Computed values

When the InP model cluster InCl₂(H₂O)-PH₂ at the third transition state of its indium–phosphorus bond cleavage by HF in aqueous medium (3 further explicit waters, etchant at 1 mol/L, a path on which the metal first binds the new group; at this point: In-P breaks) is calculated with B3LYP-D4/C-PCM, the r(In–P_leaving) is 3.875 Å and the imag. freq. (abs. value) is 57 cm-1.
When gaseous Nb(OH) (name: hydroxoniobium) is calculated with ωB97M-V without VV10//ωB97X-D3(BJ) (remark: not checked against measurements), the orientationally averaged static electronic polarizability is 13.3 Å³.
When Pca2₁ Hf₀.₅Zr₀.₅O₂ with 9.38% Ti on the cation sites (unstressed, a single quasi-random Zr₁₅Hf₁₄Ti₃O₆₄ supercell, uniform P reversal in which polar and spacer layers trade places) is calculated with r²SCAN (remark: not checked against measurements; another path to the same state is lower), the energy barrier for polarization reversal is 37.2 meV per formula unit.
When interstitial Mg in beta-Si3N4 [P63/m] (charge +2, no free-carrier scattering, 1e20 defects/cm³, 300 K, relaxation-time approximation) is calculated with PBEsol (partly with r2SCAN force constants) + T-matrix and Boltzmann transport (remark: the same calculation in r2SCAN missed its lab check on dopants that give free carriers; the defect's scattering is probably a little low; this method makes the pure crystal's conductivity far too high; rough, as an atom is too loosely held to be harmonic), the frequency at which the cumulative κL reaches 50% of its total is 4.3 THz and the phonon MFP at 50% thermal conductivity accumulation is 210 nm.
We ran RPBE on rescaled rev-vdW-DF2 geometries on C diffusing outward at the Mo(110) surface (C areal density 1.8 nm⁻², from the energetically preferred site 2.15–4.3 Å below the surface to that in the top 2.15 Å) and found that its overall activation energy (no ZPE) is 1.48 eV.
We ran scalar-relativistic ωB97M-V on a free pair of neutral rhodium and lutetium atoms (lowest-lying state found, measured from the free-atom dissociation limit) (remark: not checked against measurements) and found that its pair interaction energy at an interatomic distance of 0.8 Å is 608.8 eV, its pair interaction energy at an interatomic distance of 0.9 Å is 355.2 eV, its pair interaction energy at an interatomic distance of 1 Å is 210.0 eV, its pair interaction energy at an interatomic distance of 1.1 Å is 125.5 eV, its pair interaction energy at an interatomic distance of 1.2 Å is 75.08 eV and its pair interaction energy at an interatomic distance of 1.3 Å is 44.18 eV.
When the ligand transfer F* + AlCl(CH3)2 → CH3* + AlFCl(CH3), which hands CH3 to the added Al atom (originally bonded to 5 F; already with 2 CH3 in place of as many F) on alpha-AlF₃ (01-12) slab with one surplus AlF₃ formula unit on the surface (cell area 1.92 nm²) is calculated with ωB97M-V//r2SCAN+rVV10 (remark: r2SCAN+rVV10 missed its lab check on barriers; a higher saddle may lie on the way), the activation barrier relative to the adsorbed state is 1.84 eV and the ΔETS (relative to the separated reactants) is -0.40 eV.
When a C atom (bonded to 4 Si at 1.79 to 1.86 Å; 2.7 Å from the defect's centre; 1.6 Å into the 4H-SiC from the interface at the Si face (0001) of 4H-SiC) at interstitial H (charge 0; spin moment 1 μB; 0.6 Å into the amorphous SiO2 from the interface at the Si face (0001) of 4H-SiC) in a stack of SiO₂/4H-SiC (polar faces) is calculated with PBEsol ΔSCF on HSE06 geometries (remark: atoms' shifts narrowly missed their lab check; one small model of the interface), the initial-state part of ΔEB(C 1s) w.r.t. the mean EB of interior sites in 4H-SiC with the defect absent is -0.77 eV and the screening term in ΔEB(C 1s), with the mean line inside the defect-free 4H-SiC taken as zero is 0.12 eV.
We ran CCSD(T)//ωB97X-D3(BJ) on the splitting of a free RuF₂(CO)₂ molecule into neutral RuF(CO)₂ and F fragments (remark: not checked against measurements; a ground state's spin is unsure) and found that its bond dissociation energy at 0 K is 3.30 eV.
We ran r2SCAN with spin–orbit coupling on Al₃La₂Ge₄ [Cmce] (DFT-r2SCAN optimised structure, a0 < c0 < b0) and found that its Fermi velocity averaged over the Fermi surface is 6.14 ×10⁵ m/s.
When AlAg₂Li [Fm-3m] is calculated with PBEsol + Boltzmann transport with electron-phonon scattering (remark: the same calculation in r2SCAN missed its lab check on Hall coefficients for a constant mean free path), the weak-field ordinary Hall coefficient at 295 K is 0.576 ×10⁻¹⁰ m³/C and the phonon-limited Hall mobility μH at 295 K is 13 cm² V⁻¹ s⁻¹.
When gaseous BH2(NHtBu) (name: (tert-butylamino)borane) is calculated with PBE0-D3(BJ)//ωB97X-D3(BJ), the vertical ionization potential is 9.69 eV.
We ran PBEsol on Pca2₁ HfO₂ with 18.8% Sn on the cation sites (σ = 0, Hf₂₆Sn₆O₆₄ SQS (one configuration), monodomain, direction 1 = longest axis, direction 3 = +P defined from the fluorite structure) (remark: not checked against measurements) and found that its piezoelectric constant e33 is -2.24 C/m², its piezoelectric constant e31 is -3.33 C/m², its piezoelectric constant e32 is -1.90 C/m², its piezoelectric constant e15 is -0.52 C/m² and its piezoelectric constant e24 is 0.34 C/m².
We ran binary-encounter-Bethe (BEB) theory on Hartree-Fock orbitals with an ωB97M-V threshold on gaseous Nb(NtBu)(OH)2 (name: (tert-butylimido)dihydroxoniobium) (remark: not checked against measurements; Hartree-Fock's electronic state may differ from DFT's) and found that its 50 eV total electron ionisation (EI) cross-section is 18.8 Å², its 70 eV total electron ionisation (EI) cross-section is 20.3 Å², its 100 eV total electron ionisation (EI) cross-section is 20.1 Å², its 200 eV total electron ionisation (EI) cross-section is 16.3 Å², its 500 eV total electron ionisation (EI) cross-section is 9.78 Å² and its 1000 eV total electron ionisation (EI) cross-section is 5.98 Å².
We ran r2SCAN+rVV10 on SiMe3(NEt2) adsorbed on amorphous HfO2 with 6.7 OH per nm² (undissociated, 0.84 molecules/nm²) (remark: one small patch, and a learned potential made the glass) and found that its q_ads (Bader, net) is 0.05 e and its adsorption-induced vacuum level shift is -0.42 eV.
When the gas-phase proton-transfer reaction SiH₃N(CH₃)₂ + HCl → SiH₂ClN(CH₃)₂ + H₂ is calculated with CCSD(T)//ωB97X-D3(BJ) (remark: the same calculation in ωB97M-V missed its lab check on activation energies), the H(TS) − H(separated reactants) at 298 K on the singlet (S = 0) surface is 120.4 kJ mol⁻¹.
When Cl on O's site next to interstitial H in Cu2O [Pn-3m] (in its lowest form at each charge) is calculated with DD-r2SCAN (remark: not checked against measurements), the trace of the relaxation volume tensor for q = +1, EF at the VBM is 8.0 Å³ and the Ω_rel for q = +1 with EF at the conduction-band minimum is 11.3 Å³.
We ran r²SCAN on the bcc W symmetric tilt GB (Σ57, rotation axis [1-10], GB plane (445)) (remark: not checked against measurements) and found that its W_sep (work of separation) is 5.05 J/m².
We ran transition-state theory on HSE06-D3(BJ)//r2SCAN+rVV10 on the reaction N-H* + Ru(EtCp)(dmpd) → N-Ru(EtCp)* + Hdmpd (Ru(EtCp)(dmpd) = (2,4-dimethylpentadienyl)(ethylcyclopentadienyl)ruthenium) on AlN(0001) with 75% of the surface Al atoms bearing NH₂ and 25% bearing NH₃ (1.00 nm² supercell, gas pressure 10 Pa) (remark: r2SCAN+rVV10 missed its lab check on sticking probabilities; a higher saddle may lie on the way; crowded by its periodic images; the polar slab has an unscreened field) and found that its activation energy of the reaction from the adsorbed state, from the local Arrhenius slope at 250 °C is 2.97 eV, its decadic logarithm of the rate coefficient in s⁻¹ for reaction out of the adsorbed state at 250 °C is -15.9, its log10(k_rev/s⁻¹) at 250 °C is 7.5 and its log10 of the reaction probability at 250 °C is -26.7.
We ran CCSD(T)//ωB97X-D3(BJ) on the gas-phase ion-pair formation e⁻ + SnMe(OH)2 → SnMe(OH)⁺ + OH⁻ + e⁻ (remark: not checked against measurements) and found that its reaction threshold energy from thermochemistry at 0 K is 8.94 eV.
We ran RPBE//rev-vdW-DF2 on the reaction Al(iPr-amd)I2* → AlI2* + iPr-amd* on Al/Co-terminated CoAl(110) (iPr-amd: N,N'-diisopropylacetamidinate) (remark: this method puts whole depositions too far uphill; an adsorbate has partly split; a bond is so stretched that an adsorbate may be little more than its pieces) and found that its ΔE of reaction with adsorbates at infinite separation is 1.54 eV.
When the reaction HfCp(NMe2)3 → Hf(C5H5)(NMe2)2* + NMe2* (HfCp(NMe2)3 = (cyclopentadienyl)tris(dimethylamido)hafnium) at a full inhibitor layer of acetylacetone (enol) (bound by Hacac → C5H7O2* + ½ H2; 2.5 per nm²) on bare Ru(0001) surface (1.57 nm² supercell, gas pressure 10 Pa) is calculated with transition-state theory on rev-vdW-DF2//r2SCAN+rVV10 (remark: not checked against measurements; an unconfirmed saddle; the inhibitors move aside, over an unknown barrier; with estimated vibrations), the log10 of the net rate per site in s⁻¹ at 150 °C, ignoring competing reactions is -29.4, the log10 of the net rate per site in s⁻¹ at 250 °C, ignoring competing reactions is -25.1 and the log10 of the net rate per site in s⁻¹ at 350 °C, ignoring competing reactions is -22.3.
When a Si atom (bonded to 1 O at 1.68 Å, 2 Ge at 2.38 to 2.41 Å and 1 Si at 2.42 Å; 1.3 Å into the Si0.75Ge0.25 from the interface) in a stack of SiO₂ film on a relaxed Si₀.₇₅Ge₀.₂₅(001) substrate is calculated with HSE06 ΔSCF (remark: atoms' shifts narrowly missed their lab check; one small model of the interface; the alloy is an ordered stand-in; the frozen core made Si's shifts 12% too large in test molecules), the Si 2p CLS vs. mean BE inside Si₀.₇₅Ge₀.₂₅ is 0.90 eV.
When a Zn atom (bonded to 4 O; 2.42 Å from the defect) at interstitial H (charge -1; as a hydroxyl; nearest metals In at 2.3 Å, Zn at 2.4 Å, In at 2.5 Å, Zn at 2.5 Å and In at 2.7 Å) in non-crystalline In–Ga–Zn oxide with [In]:[Ga]:[Zn] = 4:1:1 is calculated with r²SCAN (remark: not checked against measurements; a learned potential made the glass; it may ionize in a larger cell; metals trap two of the electrons, and in HSE06 such forms are almost never as stable as charge +1; without the cell's charged background, about 0.2 eV higher per unit of positive charge; with the core hole its sign may differ), the initial-state zinc 1s core-electron binding energy minus its mean value in the film without defects is -0.12 eV and the initial-state Zn 1s core-level binding energy shift relative to the same atom in the defect-free structure is 0.27 eV.
We ran LDA on Sc-doped rocksalt AlN with 37.5% of the cation sites substituted (zero stress, one Al₃₀Sc₁₈N₄₈ special quasirandom structure (SQS)) (remark: the same calculation in r2SCAN+rVV10 missed its lab check) and found that its ΔE relative to wurtzite is -21.5 meV per formula unit.
When cation-codoped polar orthorhombic Hf₀.₅Zr₀.₅O₂ containing Gd (3.12% of cation sites) and Ta (3.12% of cation sites) (zero stress, one Hf₁₅Zr₁₅GdTaO₆₄ special quasirandom structure (SQS)) is calculated with r2SCAN+rVV10, the effective coordination of Gd atoms is 6.8, the average bond length lav of Gd is 2.286 Å, the effective coordination of Hf atoms is 6.8, the average bond length lav of Hf is 2.134 Å, the effective coordination of Zr atoms is 6.7 and the average bond length lav of Zr is 2.144 Å.
We ran rev-vdW-DF2 on r2SCAN+rVV10 geometries on the reaction Hf-O + H2 → Hf-H + H-O of one molecule with one Hf-O bond in amorphous HfSiO₄ network (one bond chosen as representative, 2.06 Å long, coordination 6 O at the attacked Hf and 3 Hf at the leaving O, angles to the bond at that O 111° and 115°) (remark: not checked against measurements; a learned potential made the glass; the search is unsure in glasses with a metal) and found that its pre-reaction complex (PRC) formation energy from the free gas molecule and the empty glass host is 0.06 eV.
When a Pd_Zr center in monoclinic zirconia (ground-state configuration in each charge state) is calculated with r²SCAN (remark: not checked against measurements), the trace of the relaxation volume tensor for q = -2, EF at the VBM is 4.6 Å³, the Ω_rel for q = -2 with EF at the conduction-band minimum is 4.3 Å³, the strain derivative of the defect formation energy, dE_f/dε, for biaxial tension in the (001) plane, q = -2, EF at the VBM is -180 meV/% and the strain derivative of the defect formation energy under uniaxial tension along [100], charge state -2, Fermi level at the VBM is -68 meV/%.
We ran rev-vdW-DF2//r2SCAN+rVV10 on the etch step (*Si)3SiF + H2O(g) → (*Si)3Si(OH) + HF(g) (H2O replacing F) on Si(111) surface with each topmost Si atom bonded to one F atom (in-plane cell area of 1.15 nm²) (remark: not checked against measurements) and found that its pre-reaction adsorption energy (negative = favorable) is -0.22 eV, its energy of the separated products relative to the separated reactants is 0.24 eV, its reaction energy from separated reactants to adsorbed products is 0.02 eV and its desorption energy of the gas-phase product is 0.22 eV.
When HfCl4 adsorbed on native oxide of molybdenum, modeled as amorphous MoO₃ with 4.1 OH per nm² (1.46 nm² supercell, gas pressure 10 Pa) is calculated with transition-state theory on HSE06-D3(BJ)//r2SCAN+rVV10 (remark: not checked against measurements; one patch of a glass that a learned potential made), the log10(equilibrium coverage) of the molecularly adsorbed species at 250 °C, as a fraction of sites and with reactions neglected is -3.8.
We ran HSE06 on r2SCAN geometries on an O atom (bonded to 2 Ga and 1 Zn; 2.76 Å from the defect) at an O vacancy holding one H (charge -1; as H on metal; the missing O was bonded to 1 In and 2 Ga; nearest metals Ga at 1.4 Å, In at 1.9 Å, Ga at 2.1 Å, In at 3.4 Å and Ga at 3.5 Å) in amorphous In-Ga-Zn oxide (In:Ga:Zn = 1:4:1) (remark: such values missed their lab check; a learned potential made the glass; metals trap two of the electrons, and in HSE06 such forms are almost never as stable as charge +1) and found that its NQCC C_Q for ¹⁷O is 6.23 MHz.
When the reaction Ni(CH₂CHCH₂)₂(g) + 2 SiH₄(g) → NiSi₂(s) + 2 CH₃CHCH₂(g) + 3 H₂(g) is calculated with ωB97M(2) with measured sublimation enthalpies and rev-vdW-DF2's formation energy of the solid (remark: the same calculation in ωB97M-V missed its lab check), the ΔH_298K for the reaction is -1.92 eV.